Computed values

r2SCAN+U predicts that MnMo2O4 [Fd-3m] (remark: the magnetic order is undecided) has a total magnetic moment per atom of 0.0 μ_B/atom.
strained cells' stresses (r2SCAN+rVV10) gives Tl2ZnSiTe4 [I-42m] (temperature: 600, bands: hse06, carriers: electrons, doping: 19) a longitudinal modulus used as AMSET input of 50 GPa.
Boltzmann equation in PET-MAD, on a structure that the potential relaxed and DFT didn't gives AgPdAuO4 [Pmc21] (temperature: 300) an average lattice thermal conductivity at 300 K from the Boltzmann transport equation with a machine-learned potential of 15.44 W m-1 K-1, a largest eigenvalue of the κ_l tensor at 300 K (MLIP + BTE) of 33.21 W m-1 K-1, a Boltzmann-transport lattice thermal conductivity κ_l along the poorest-conducting direction at 300 K from a machine-learned force field of 2.89 W m-1 K-1, a max-to-min anisotropy ratio of the phonon thermal conductivity at 300 K from BTE calculations with a machine-learned force field of 11.49, an average isotopically pure lattice thermal conductivity at 300 K (BTE, machine-learning potential) of 15.86 W m-1 K-1 and a phonon ⟨Γ/ω⟩ at 300 K (MLIP, BTE) of 0.90 %.
r²SCAN gives Li3Zn [Pm-3m] a bulk modulus B_0 of 23 GPa.
r2SCAN+rVV10 predicts that the (211) surface of InGa3As4 [I-42m] has a surface formation energy of 0.9 J/m^2.
r²SCAN gives RuIr2ZnGa2SnGe [Pnn2] a formation energy from the elements of -0.3 eV atom⁻¹.
AMSET without the carriers' screening of phonons (r2SCAN's bands fitted to HSE06's, with spin-orbit coupling) gives In16O17 [Cm] (temperature: 900, bands: hse06, carriers: electrons, doping: 19) an AMSET electron drift mobility at T = 900 K of 27 cm² V⁻¹ s⁻¹, a second-best-axis μ_n at 900 K computed with AMSET of 20 cm² V⁻¹ s⁻¹, a ratio of POP to total scattering rate for electrons in the pristine crystal at T = 900 K of 97 %, a polar optical phonon scattering rate of electrons in the pure crystal at 900 K of 261.0 per ps, an electron mobility at n = 10¹⁹ cm⁻³ and 900 K (AMSET) of 24 cm² V⁻¹ s⁻¹ and an AMSET n-type conductivity at 900 K for n = 10¹⁹ cm⁻³ of 39 S/cm.
r²SCAN predicts that LiZn3 [Pnma] has a direction-averaged CLTE at 300 K (full QHA with r2SCAN) of 35.2 ppm/K, a proportion of the positive part of the thermal expansion coefficient α at 300 K cancelled by phonons with Grüneisen parameter γ < 0, from the r2SCAN functional of 0.00 % and a product of the modulus of elasticity E and the squared mean coefficient of linear thermal expansion at 300 K from r²SCAN of 73.9 J/(m³ K²).